Calculated properties

the reaction chd* → cyclo[CH2CHCHCHCHCH]* + H* on Mo(110) precovered with 1.1 PhMe per nm², 1.75 nm² cell, chd: 1,3-cyclohexadiene
functional: harmonic transition-state theory on r²SCAN+rVV10//rev-vdW-DF2
remark: the same calculation in rev-vdW-DF2 missed its lab check on clean surfaces' barriers; any barrier to entering the layer is left out; may be too fast, as any rise to the separated fragments isn't counted
log₁₀ of the reaction probability per gas-surface collision at 300 °C, without blocking by the layer: 0.0

reaction SiH(CH3)3* → SiH(CH3)2* + CH3* on Ir(111) precovered with 2.5 Me-amd per nm², 1.61 nm² cell, Me-amd: N,N'-dimethylacetamidinate
functional: harmonic transition-state theory on RPBE//rev-vdW-DF2
remark: may be too fast, as any rise to the separated fragments isn't counted
log₁₀ of the reaction probability per gas-surface collision at 300 °C, without blocking by the layer: -35.1

HCOOH(ad) → CHOH(ad) + O(ad) on Cp/Rh(111) (Cp precoverage 1.3 × 10¹⁴ cm⁻²), simulation cell of 1.57 nm² in the surface plane
functional: harmonic transition-state theory on RPBE//rev-vdW-DF2
remark: any barrier to entering the layer is left out
log₁₀ of the reaction probability per gas-surface collision at 300 °C, without blocking by the layer: -15.1

the reaction Ru(Me-amd)2(CO)2* → Ru(Me-amd)2(CO)* + CO* on Ru(10-15) precovered with 5.9 O per nm², 1.69 nm² cell, Me-amd: N,N'-dimethylacetamidinate
functional: harmonic transition-state theory on RPBE//rev-vdW-DF2
remark: the layer rearranges into a higher form than its reference, and a lower one may exist; the search may have missed a lower arrangement of the layer; only an estimate, as no saddle converged; may be too fast, as any rise to the separated fragments isn't counted
log₁₀ of the reaction probability per gas-surface collision at 300 °C, without blocking by the layer: -19.2